formula; symmetry; functional; result
Hf2ZrN4; #63; DFT-r2SCAN; "elastic constant (C11) 602 GPa; elastic constant (C12) 104 GPa; elastic constant (C13) 108 GPa; elastic constant (C22) 491 GPa; elastic constant (C23) 169 GPa; elastic constant (C33) 377 GPa"
Sc6C2NS2; #12; DFT-r2SCAN; "elastic constant (C44) 85.0 GPa; elastic constant (C55) 91.0 GPa; elastic constant (C66) 88.9 GPa; elastic constant (C15) -11.9 GPa; elastic constant (C25) 9.9 GPa; elastic constant (C35) -0.1 GPa"
C7H12Cl6N6O6; #5; r2SCAN+rVV10; elastic constant (C46) 4.9 GPa
FeAsP; Pmn21; DFT-r2SCAN; "elastic constant (C44) 184 GPa; elastic constant (C55) 99.3 GPa; elastic constant (C66) 177 GPa"
TaNb5; #65; DFT-r2SCAN; "elastic constant (C44) 17.3 GPa; elastic constant (C55) 25.8 GPa; elastic constant (C66) 59.5 GPa"
C5H11NO5S; #2; r2SCAN+rVV10; "elastic constant (C24) 0.8 GPa; elastic constant (C25) -3.6 GPa; elastic constant (C26) 3.2 GPa; elastic constant (C34) -0.8 GPa; elastic constant (C35) -0.6 GPa; elastic constant (C36) -3.3 GPa"
Mg2InGe; #11; DFT-r2SCAN; elastic constant (C46) -3.7 GPa
BaSrCu2Sn4; Amm2; DFT-r2SCAN; "elastic constant (C11) 93.7 GPa; elastic constant (C12) 33.3 GPa; elastic constant (C13) 45.1 GPa; elastic constant (C22) 65.8 GPa; elastic constant (C23) 36.3 GPa; elastic constant (C33) 92.9 GPa"
HfZn2Ga2; Cmcm; DFT-r2SCAN; "elastic constant (C44) 79.1 GPa; elastic constant (C55) 97.9 GPa; elastic constant (C66) 76.4 GPa"
VMo7; #123; DFT-r2SCAN; "elastic constant (C11) 416 GPa; elastic constant (C12) 221 GPa; elastic constant (C13) 155 GPa; elastic constant (C33) 481 GPa; elastic constant (C44) 97.7 GPa; elastic constant (C66) 162 GPa"
SrFe(PO4)2; #2; r2SCAN+U; "elastic constant (C11) 88.7 GPa; elastic constant (C12) 26.5 GPa; elastic constant (C13) 52.8 GPa; elastic constant (C22) 72.9 GPa; elastic constant (C23) 30.2 GPa; elastic constant (C33) 116 GPa"
Pd6AgAu2; #12; DFT-r2SCAN; "elastic constant (C44) 72.5 GPa; elastic constant (C55) 38.0 GPa; elastic constant (C66) 73.7 GPa; elastic constant (C15) 19.5 GPa; elastic constant (C25) 1.3 GPa; elastic constant (C35) -21.3 GPa"
Mn4GeSe8; #166; DFT-r2SCAN; "elastic constant (C11) 93.8 GPa; elastic constant (C12) 24.9 GPa; elastic constant (C13) 19.3 GPa; elastic constant (C33) 50.3 GPa; elastic constant (C44) 24.0 GPa; elastic constant (C14) -3.6 GPa"
Sr2Zn2Sn; #12; DFT-r2SCAN; "elastic constant (C44) 31.8 GPa; elastic constant (C55) 21.8 GPa; elastic constant (C66) 27.1 GPa; elastic constant (C15) 0.3 GPa; elastic constant (C25) 1.0 GPa; elastic constant (C35) 6.5 GPa"
YSc5; #8; DFT-r2SCAN; elastic constant (C46) -1.0 GPa
SrCuAu4Ga2; #166; DFT-r2SCAN; "elastic constant (C11) 137 GPa; elastic constant (C12) 79.1 GPa; elastic constant (C13) 54.6 GPa; elastic constant (C33) 93.9 GPa; elastic constant (C44) 14.9 GPa; elastic constant (C14) -7.9 GPa"